Computed values

## barium gallium titanium selenide Ba2GaTiSe5 (space group Cmc2_1, No. 36)
r²SCAN+rVV10 results
average QTAIM atomic volume of Ba: 26.3 Å^3
average QTAIM atomic volume of Ga: 14.5 Å^3
average QTAIM atomic volume of Ti: 11.5 Å^3
average QTAIM atomic volume of Se: 33.5 Å^3